DFT results

* atomic Ru adsorbed on Ru(10-11): optB88-vdW//rev-vdW-DF2 (remark: the same calculation in rev-vdW-DF2 missed its lab check) formation energy (against Ru(s)) 0.75 eV
* Al(Me-amd) adsorbed on Ir(111), Me-amd: N,N'-dimethylacetamidinate: optB88-vdW//rev-vdW-DF2 (remark: the same calculation in rev-vdW-DF2 missed its lab check) formation energy (against Al(s), CH4(g), NH3(g) and H2(g)) 0.77 eV
* MoN(CO)3 adsorbate on the mixed molybdenum/nitrogen termination of beta-Mo2N(001): rev-vdW-DF2 (remark: this method missed its lab check) formation energy (against Mo(s), CH4(g), H2O(g), NH3(g) and H2(g)) 3.71 eV
* H* on Mo(110) with 12.5 pre-adsorbed CO* per nm², slab area 1.12 × 10⁻¹⁴ cm² per cell: optB88-vdW//rev-vdW-DF2 (remark: the same calculation in rev-vdW-DF2 missed its lab check on clean surfaces) formation energy (against H2(g)) -0.10 eV, change in adsorption energy from the clean surface (positive if weaker) 0.57 eV
* surface-bound SiI2CH3 on silicon-terminated tetragonal WSi2(112): optB88-vdW//rev-vdW-DF2 (remark: the same calculation in rev-vdW-DF2 missed its lab check) formation energy (against CH4(g), SiH4(g), HI(g) and H2(g)) -2.78 eV
* Ti(N(CH3)2)3Cp adsorbed on Al-terminated Al3Ti(110): RPBE//rev-vdW-DF2 (remark: the same calculation in rev-vdW-DF2 missed its lab check) formation energy (against Ti(N(CH3)2)3Cp(g)) 0.56 eV, formation energy (against Ti(s), CH4(g), NH3(g) and H2(g)) 12.38 eV
* an interstitial N2 molecule in amorphous In-Zn oxide (In:Zn = 1:2), at a site beside a void where it rests at charge 0 as an N2 molecule, with N bonded to In at 2.40 Å, and N bonded to Zn at 2.35 Å, Fermi level at the conduction band minimum, against N2 gas: r2SCAN meta-GGA (remark: a learned potential made the glass; not checked against measurements; without dispersion; one site in one model) formation energy (charge 0) 1.27 eV
* Ir(acac)(CO) adsorbed on Si-terminated IrSi(011) (axes b < a < c), acac: acetylacetonate: rev-vdW-DF2 (remark: this method missed its lab check) formation energy (against Ir(s), CH4(g), H2O(g) and H2(g)) 4.74 eV
* F_O in amorphous In-Ga-Zn-O (In:Ga:Zn = 5:1:3), site: O, original coordination: 2 Zn (1.91, 1.98 Å) + 2 In (2.16, 2.23 Å), Fermi level: CBM, reference states: ½F2 and ½O2: r2SCAN meta-GGA (remark: a learned potential made the glass; not checked against measurements; one site in one model; in a larger cell the conduction band may take its electrons) formation energy (charge -1) 2.58 eV
* Ti(N(CH3)2)(ads) on TiN(100) (N/Ti-terminated): optB88-vdW//rev-vdW-DF2 (remark: the same calculation in rev-vdW-DF2 missed its lab check) formation energy (against Ti(s), CH4(g), NH3(g) and H2(g)) 2.00 eV
* adsorbed TiF on Si-terminated C54-TiSi2(111): rev-vdW-DF2 (remark: this method missed its lab check) formation energy (against Ti(s), HF(g) and H2(g)) -2.38 eV
* O interstitial in 1:3:6 (In:Ga:Zn) amorphous In-Ga-Zn oxide, at a site where it rests at charge 0 as a peroxide ion, with O bonded to Ga at 1.92 Å, Zn at 2.02 Å, and O bonded to Zn at 2.05 Å, Zn at 2.06 Å, In at 2.65 Å, Fermi level at the conduction band minimum, against ½O2: HSE06 hybrid DFT (remark: a learned potential made the glass; not checked against measurements, and a related check on crystals missed; one site in one model) formation energy (charge 0) 1.18 eV, formation energy (charge -2) -1.09 eV
* SiCl/CoSi2(111) (Si-terminated, Si precoverage 16.1 nm⁻²), slab area 1.12 × 10⁻¹⁴ cm² per cell: RPBE//rev-vdW-DF2 (remark: the same calculation in rev-vdW-DF2 missed its lab check on clean surfaces) formation energy (against SiH4(g), HCl(g) and H2(g)) -0.53 eV, change in adsorption energy from the clean surface (positive if weaker) 0.66 eV
* O-vacancy defect near the Hf0.5Zr0.5O2(100) (orthorhombic)/SiO2 (amorphous) interface, 4.5 Å into the orthorhombic Hf0.5Zr0.5O2 from interface 2, at a site bonded to 1 Hf + 2 Zr, Fermi level at the VBM of orthorhombic Hf0.5Zr0.5O2, against O2 molecules: HSE06 hybrid DFT (remark: one site in one model; not checked against measurements) formation energy (charge +2) -1.19 eV, formation energy (charge +1) 2.48 eV, formation energy (charge 0) 6.51 eV, formation energy (charge -1) 11.62 eV, formation energy (charge -2) 16.71 eV
* F on O's site in amorphous In-Zn oxide (In:Zn = 2:1), at an O site originally bonded to In at 2.09 Å, In at 2.09 Å, In at 2.12 Å, Fermi level at the conduction band minimum, against ½F2 and ½O2: r2SCAN meta-GGA (remark: a learned potential made the glass; not checked against measurements; one site in one model) formation energy (charge +1) -1.92 eV
* AlHBr adsorbed on Al-terminated γ-TiAl(110): rev-vdW-DF2 (remark: this method missed its lab check; some starts fell apart, so it may be short-lived) formation energy (against Al(s) and HBr(g)) -2.05 eV
* CH3C(C)(CH3)NH2 adsorbed on the Co(0001) surface: RPBE//rev-vdW-DF2 (remark: the same calculation in rev-vdW-DF2 missed its lab check) formation energy (against CH4(g), NH3(g) and H2(g)) 4.62 eV
* CH3NCCH on Al-terminated RuAl(100): optB88-vdW//rev-vdW-DF2 (remark: the same calculation in rev-vdW-DF2 missed its lab check) formation energy (against CH4(g), NH3(g) and H2(g)) 3.35 eV
* CHCHCHCCH on Si-terminated hexagonal MoSi2(10-11): r2SCAN+rVV10//rev-vdW-DF2 (remark: the same calculation in rev-vdW-DF2 missed its lab check) formation energy (against CH4(g) and H2(g)) 5.62 eV
* interstitial F in amorphous In-Ga oxide (In:Ga = 3:1), mean over sites, Fermi level at the conduction band minimum, against ½F2: HSE06 hybrid DFT (remark: a learned potential made the glass; not checked against measurements) formation energy (charge -1) -2.63 eV
* N_O in amorphous In-Ga-Zn-O (In:Ga:Zn = 3:1:1), O site originally coordinated by two Ga (1.85, 1.95 Å) and one In (2.16 Å), Fermi level at the CBM, referenced to ½N2 and ½O2: r2SCAN meta-GGA (remark: a learned potential made the glass; not checked against measurements, and a related check on crystals missed; a single hole may be bound too weakly; one site in one model) formation energy (charge 0) 4.20 eV
* CF2 adsorbed on Rh(211): RPBE//rev-vdW-DF2 (remark: the same calculation in rev-vdW-DF2 missed its lab check) formation energy (against HF(g), CH4(g) and H2(g)) 2.20 eV
* N on O's site in amorphous Ga-Zn oxide (Ga:Zn = 1:1), at an O site originally bonded to Ga at 1.80 Å, Zn at 1.85 Å, Zn at 1.96 Å, Fermi level at the conduction band minimum, against ½N2 and ½O2: HSE06 hybrid DFT (remark: a learned potential made the glass; not checked against measurements, and a related check on crystals missed; one site in one model) formation energy (charge +1) 6.12 eV, formation energy (charge -1) 3.60 eV
* O vacancy near the interface of SiO2 on the polar faces of 4H-SiC (model 3), 1.7 Å into the amorphous SiO2 from interface 2, the C face, (000-1), of 4H-SiC against SiO2, at a site bonded to 2 Si, Fermi level at the VBM of 4H-SiC, against O2 molecules: HISS (remark: one site in one model; not checked against measurements) formation energy (charge 0) 5.86 eV
* interstitial O in amorphous InGaZnO4 of low density (5.24 g/cm³), at a site where it rests at charge 0 as a peroxide ion, with O bonded to Ga at 1.99 Å, In at 2.21 Å, and O bonded to Zn at 2.07 Å, In at 2.25 Å, Zn at 2.29 Å, Fermi level at the conduction band minimum, against ½O2: HSE06 hybrid DFT (remark: a learned potential made the glass; not checked against measurements, and a related check on crystals missed; one site in one model; includes a lasting rearrangement of the glass) formation energy (charge -2) -1.44 eV
* Ni(CH3CH(CH2)NC(CH3)NCH(CH3)CH3)(iPr-amd) adsorbed on Al/Ni-terminated NiAl(110), iPr-amd: N,N'-diisopropylacetamidinate: optB88-vdW//rev-vdW-DF2 (remark: the same calculation in rev-vdW-DF2 missed its lab check) formation energy (against Ni(s), CH4(g), NH3(g) and H2(g)) 11.85 eV
* CH3CCHC adsorbed on the Ni(111) surface: rev-vdW-DF2 (remark: this method missed its lab check) formation energy (against CH4(g) and H2(g)) 4.13 eV
* Al(CH3)2Cp adsorbed on Al/Co-terminated CoAl(110): r2SCAN+rVV10//rev-vdW-DF2 (remark: the same calculation in rev-vdW-DF2 missed its lab check; some starts fell apart, so it may be short-lived; the slab's lower magnetic state isn't used) formation energy (against Al(CH3)2Cp(g)) -2.41 eV, formation energy (against Al(s), CH4(g) and H2(g)) 5.48 eV
* amorphous In2O3 with one O atom replaced by Cl, for EF at the conduction band minimum and ½Cl2 and ½O2 reservoirs, at the oxygen site formerly bound to indium at 2.09, 2.14 and 2.17 Å: HSE06 (relaxed in HSE06) (remark: a learned potential made the glass; not checked against measurements; one site in one model) formation energy (charge +1) 0.53 eV
* CH3NHCCH2 adsorbed on the Co/Si termination of CoSi(100): optB88-vdW//rev-vdW-DF2 (remark: the same calculation in rev-vdW-DF2 missed its lab check) formation energy (against CH4(g), NH3(g) and H2(g)) 2.46 eV
* SiH2I adsorbed on Ru/Si-terminated CsCl-type RuSi(110): optB88-vdW//rev-vdW-DF2 (remark: the same calculation in rev-vdW-DF2 missed its lab check) formation energy (against SiH4(g), HI(g) and H2(g)) -2.26 eV
* CHC adsorbed on Si/Ti-terminated Ti5Si3(0001): rev-vdW-DF2 (remark: this method missed its lab check; the program warned about an electronic state) formation energy (against CH4(g) and H2(g)) 0.86 eV